Computed values

Calculations on tetragonal KNa2TaSe4 (I-42m) with r2SCAN meta-GGA yield a magnetic moment of 0.00 μ_B/atom.
Calculations on tetragonal magnesium telluride (P4/nmm) with HSE06+D3 yield a magnetic moment of 0.00 μ_B/atom.